Compound  Method  Remark  Step-down hop rate per path at 25 °C [s⁻¹]  Step-down hop rate per path at 100 °C [s⁻¹]  Step-down hop rate per path at 250 °C [s⁻¹]  Step-down hop rate per path at 400 °C [s⁻¹]
isolated Ag atom adsorbed at the B-type ledge of Rh(111) (triangular microfacet geometry)  transition-state theory on PBEsol  the same calculation in r2SCAN+rVV10 missed its lab check on barriers  5600  270000  2.2e+07  2.6e+08